hexagonal gallium(III) sulfide [No. 169], S_Ga, site 6a at 0.02 0.36 0.66 | DD-RSH-CAM (remark: further charges may be stable) | transition level ε(−2/−3) measured from the VBM 2.39 eV | transition level ε(−2/−3) measured down from the CBM 1.12 eV
Cu2GaAlTe4 [No. 82], V_Cu, site 2c at 0 0.5 0.25 | r2SCAN+rVV10 with HSE06 band edges | transition level ε(0/−1) measured from the VBM 0.04 eV | transition level ε(0/−1) measured down from the CBM 1.55 eV
Y(SH)2Cl [No. 11] | hybrid DFT (HSE06) | computed Eg (monolayer) 3.55 eV
HfO2 (hafnium oxide) [No. 29], Ni_i | hybrid DFT (HSE06) | ZPL (e⁻ capture at q = +2) 3.28 eV | reorganization energy for electron capture by the q = +2 defect 1.66 eV | emission maximum assuming radiative electron capture by a center of charge +2 1.62 eV | PL band width W(300 K) for electron capture by the +2 state 0.79 eV
InGa7As8 [No. 216], H_i | DD-RSH-CAM | transition level ε(+1/−1) measured from the VBM 0.88 eV | transition level ε(+1/−1) measured down from the CBM 0.32 eV
Mg6CdZnO8 [P4/mmm], Li on Cd's site | r2SCAN with HSE06 band edges (remark: Its formation energy is below zero at every Fermi level, so either the crystal takes up this defect in bulk, or a competing phase that would limit it isn't listed) | transition level ε(0/−1) measured from the VBM 0.04 eV | transition level ε(0/−1) measured down from the CBM 2.92 eV
Cd4BeS5 [No. 82], (100) face, top layer Cd, then S, from the bulk band edges | DFT (r2SCAN) | EA 4.29 eV
BeO [P63mc], N migration by the interstitial mechanism, wurtzite, charge -1 | DFT (r2SCAN) | 3D migration barrier 1.69 eV
Cd4TeSeS2 [I-42m], Fe on Cd's site | hybrid DFT (HSE06) | transition level ε(+1/0) measured from the VBM 0.29 eV | transition level ε(+1/0) measured down from the CBM 1.30 eV
UO2Cl [No. 63] | r2SCAN+rVV10 | total magnetic moment per atom 0.00 μB/atom
SbOF3 [No. 2], O_F, site 2i at 0.23 0.56 0.52, in equilibrium with the phases into which the crystal would decompose | r2SCAN+rVV10 with HSE06 band edges (remark: further charges may be stable) | formation energy at the VBM for charge state 0 1.41 eV | formation energy at the VBM for charge state -1 3.70 eV
magnesium metasilicate ilmenite, H_i, in the growth that favours it most | r2SCAN with HSE06 band edges | formation energy at the VBM for charge state +1 -1.88 eV | formation energy at the VBM for charge state 0 4.36 eV | formation energy at the VBM for charge state -1 9.89 eV
ScZr4N5 [I4/m] | DFT (r2SCAN) | E_f -2.01 eV/atom
SrHfO3 [Pnma], O vacancy, site 4c at 0.48 0.25 0.57 | r2SCAN with HSE06 band edges (remark: further charges may be stable) | emission FWHM at room temperature for hole capture in charge state +1 0.61 eV
alpha-NaFeO2-type potassium bismuth sulfide, F_S, in the growth that favours it most | r2SCAN+rVV10 with HSE06 band edges | formation energy (EF = Eg/2) 0.26 eV
CoSbS (cobalt antimony sulfide) [No. 198], (110) face, top layer 2 Sb, then CoSbS, from the bulk band edges | hybrid DFT (HSE06) | E_vac − E_VBM 4.99 eV
TlSbTe2 (thallium antimony telluride) [No. 166], (10-11) face, top layer a half layer of Sb, then Te | r2SCAN+rVV10 | perpendicular relaxation of the outermost antimony atoms away from the slab's central plane -0.45 angstrom
Sn3Ge [No. 115], isolated W impurity | DFT (r2SCAN) (remark: it replaces Sn) | dissolution energy at saturation 3.51 eV | solute relaxation volume -12.1 Å³ per solute atom | impurity magnetic moment 1.2 μ_B
BaIr2In9 [P6/mmm], (10-10) surface, ending in 2 In over Ir and, on the other side, ending in BaIn over 2 In | DFT (r2SCAN) | avg. surface energy γs 0.78 J/m² | average of the principal surface stresses (mean of both faces, tension positive) 0.8 N/m
α-Al2O3 [R-3c], F on O's site next to F on O's site | DFT (r2SCAN) | transition level ε(+2/0) measured from the VBM 5.88 eV | transition level ε(0/−2) measured from the VBM 6.96 eV
cubic Laves phase GdIr2, (110) face, top layer GdIr, then Ir | DFT (r2SCAN) | E_vac − EF 3.50 eV
CaW2O6 [Pmn21], (001) surface, ending in 2 O over O | DFT (r2SCAN) | E_vac − EF 3.94 eV
NaBaPdH3 [No. 194], V_Na, in equilibrium with the phases into which the crystal would decompose | r2SCAN with HSE06 band edges | formation energy (EF = Eg/2) 0.85 eV
SrCa2P2 [No. 164], Ca_i, in the growth that favours it most | r2SCAN+rVV10 with HSE06 band edges (remark: further charges may be stable) | formation energy at the VBM for charge state +2 -2.42 eV | formation energy at the VBM for charge state +1 -0.34 eV | formation energy at the VBM for charge state 0 1.92 eV
X2-Y2SiO5 [C2/c], Mg on Y's site, site 8f at 0.14 0.12 0.84 | r2SCAN with HSE06 band edges (remark: further charges may be stable) | ZPL (e⁻ capture at q = 0) 4.84 eV | reorganization energy for electron capture by the q = 0 defect 1.50 eV | mean energy of the phonons coupled to electron capture by a center of charge 0 50 meV | lower bound on the Huang–Rhys factor S for electron capture in charge state 0 29.8 | classical ΔEb for nonradiative electron capture at charge 0 1.85 eV | emission maximum assuming radiative electron capture by a center of charge 0 3.34 eV
CuScOSe [P4/nmm], (101) surface, ending in Se over CuO, from the bulk band edges | DFT (r2SCAN) | E_vac − E_VBM 5.52 eV
Cs3Y(PO4)2 [P21], Cl on O's site, site 2a at 0.43 0.32 0.99 | r2SCAN with HSE06 band edges | transition level ε(+1/−1) measured from the VBM 3.85 eV | transition level ε(+1/−1) measured down from the CBM 2.40 eV
beta-Ga2O3 [C2/m], In on Ga's site next to Zn on Ga's site | hybrid DFT (HSE06) | transition level ε(+1/0) measured from the VBM 0.64 eV | transition level ε(+1/0) measured down from the CBM 3.55 eV | transition level ε(0/−1) measured from the VBM 0.94 eV | transition level ε(0/−1) measured down from the CBM 3.24 eV
Ag4P2S7 [No. 15], (001) face, top layer Ag, then S | DFT (r2SCAN) | mean in-plane tensile surface stress -0.3 N/m
HfRhGa [No. 189], (10-10) face, top layer a half layer of Ga, then HfRhGa | DFT (r2SCAN) | E_vac − EF 4.41 eV
Ce3Ni2B2N3 [No. 139], (001) face, top layer CeN, then N | DFT (r2SCAN) | E_vac − EF 1.70 eV
Cu2ZnSiTeS3 [No. 8], Pm_Cu | hybrid DFT (HSE06) (remark: further charges may be stable; 4f levels left out) | transition level ε(+2/+1) measured from the VBM 1.03 eV | transition level ε(+2/+1) measured down from the CBM 0.82 eV | transition level ε(+1/0) measured from the VBM 1.59 eV | transition level ε(+1/0) measured down from the CBM 0.26 eV